When a sheet of TiGePTe2 is calculated with PBEsol+SOC, the calculated E_gap is 0.00 eV.
We ran r2SCANh on sodium octafluoroprotactinate (space group I4/mmm, tetragonal) (-1.2% axial strain in the [001] direction) and found that its calculated E_gap is 6.10 eV.